formula & space group & case & theory & shortest H-Ir distance [Å] \\
\hline
Ir & Fm-3m, No. 225 & pair of substitutional titanium (replacing iridium) and interstitial hydrogen atoms, 108-site supercell, pair separation 1.85 Å, 3 common host neighbors, H coordinated by 3 Ir & DFT (r2SCAN) & 1.74 \\